{"formula": "WSSe", "case": "free-standing 2D crystal", "xc": "HSE03", "remark": "doubtful", "electron affinity [eV]": 3.88}
{"formula": "ZnBi2Te4", "case": "sheet", "xc": "DFT (PBE)", "electron affinity [eV]": 4.46}
{"formula": "WMoTe4", "case": "sheet, +1.2% biaxial strain in its plane", "xc": "DFT (PBE)", "electron affinity [eV]": 3.95}
{"formula": "BiSbSeTe2", "case": "free-standing 2D crystal", "xc": "DFT (PBEsol)", "electron affinity [eV]": 4.48}
{"formula": "HfSnS2Se2", "case": "free-standing 2D crystal, +1.5% uniaxial strain along the shortest lattice vector", "xc": "HSEsol", "remark": "doubtful", "electron affinity [eV]": 6.16}
{"formula": "CdMnCl4", "case": "free-standing 2D crystal, biaxial in-plane strain ε = +1.2%", "xc": "PBEsol+U", "electron affinity [eV]": 3.85}
{"formula": "ordered W0.5Mo0.5S1.25Se0.75", "case": "free-standing 2D crystal, ε_yy = +3.6%, other strain components zero, y in-plane and ⊥ shortest lattice vector", "xc": "optB88-vdW", "remark": "doubtful", "electron affinity [eV]": 4.05}
{"formula": "CuTe2Br", "case": "free-standing 2D crystal, using the CuTe2Cl cell parameters", "xc": "HSE06 hybrid DFT", "electron affinity [eV]": 3.95}